Task: estimate the HSE06 ΔSCF result for an O atom (bonded to 2 Si at 1.62 to 1.63 Å with an angle of 143°; 5.2 Å from the defect's centre; 4.5 Å into the amorphous SiO2 from the interface) at an O vacancy (charge 0; 4.6 Å into the amorphous SiO2 from the interface) in a stack of orthorhombic Hf₀.₅Zr₀.₅O₂(100)/amorphous SiO₂ stack (remark: atoms' shifts narrowly missed their lab check; one small model of the interface; the alloy is an ordered stand-in; includes this model's interface dipole).
Answer: core-level O 1s binding-energy shift (relative to the mean line inside the orthorhombic Hf0.5Zr0.5O2 without the defect) 1.68 eV

Q: What does PBEsol ΔSCF on HSE06 geometries give for an O atom (bonded to 1 Si at 1.68 Å and 2 Al at 1.84 to 2.10 Å; 1.8 Å from the defect's centre; 1.2 Å into the amorphous Al2O3 from the interface) at an O vacancy (charge 0; 0.2 Å into the amorphous Al2O3 from the interface) in a stack of Al₂O₃-on-silicon system with (001) substrate orientation (remark: atoms' shifts narrowly missed their lab check; one small model of the interface; includes a wider rearrangement of the stack)?
A: The core-level O 1s binding-energy shift (relative to the same atom without the defect) is -0.46 eV, the initial-state part of the O 1s shift (relative to the same atom without the defect) is -0.27 eV and the final-state (screening) part of the O 1s shift (relative to the same atom without the defect) is -0.19 eV.

Q: What does LAK ΔSCF on r2SCAN geometries give for an O atom (neighbours Ga at 1.84 Å (which has 4 O), Ga at 1.89 Å (4 O), In at 2.17 Å (5 O); 2.66 Å from the defect) at an O vacancy (charge 0; the missing O was bonded to 3 Ga; nearest metals Ga at 1.6 Å, Ga at 1.6 Å, Ga at 2.4 Å, Ga at 3.2 Å and Zn at 3.4 Å) in amorphous InGaZnO_x (In/Ga/Zn molar ratio 1/2/1) (remark: not checked against measurements; a learned potential made the glass)?
A: The core-level O 1s binding-energy shift (relative to its element's mean in the defect-free film) is 0.66 eV.

Task: estimate the r2SCAN ΔSCF result for the complex formed by a C atom occupying an O lattice site and an O monovacancy in baddeleyite (zirconia) (charge -2, on the O site with 4 Zr at 2.15 to 2.27 Å, atom: O with 3 Zr at 2.00 to 2.18 Å, 2.6 Å from the defect) (remark: such values missed their lab check).
Answer: core-level O 1s binding-energy shift (relative to the same site in the perfect crystal) -0.68 eV, core-level O 1s binding-energy shift (relative to the mean over O's sites in the perfect crystal) -0.90 eV, initial-state part of the O 1s shift (relative to the same site in the perfect crystal) -0.58 eV and final-state (screening) part of the O 1s shift (relative to the same site in the perfect crystal) -0.10 eV